Calculated properties

r²SCAN+rVV10 gives Ni₂SbTe₂ in P6₃/mmc a free-carrier plasma frequency along the direction where it is highest of 4.07 eV and an average in-plane plasma frequency of 4.07 eV.

r²SCAN+rVV10 predicts that LuRuC in P42/mmc has a free-carrier plasma frequency along the direction where it is highest of 5.50 eV and a plasma frequency anisotropy (ωp,max − ωp,min) of 2.04 eV.

r²SCAN+rVV10 gives the yttrium zinc germanide Y₂Zn₆Ge₃ in P-62m a free-carrier plasma frequency along the direction where it is highest of 2.59 eV and a plasma frequency anisotropy (ωp,max − ωp,min) of 0.54 eV.

r²SCAN+rVV10 gives the nickel niobium telluride NiNbTe₅ in Cmcm a free-carrier plasma frequency along the direction where it is highest of 4.05 eV and an average in-plane plasma frequency of 3.47 eV.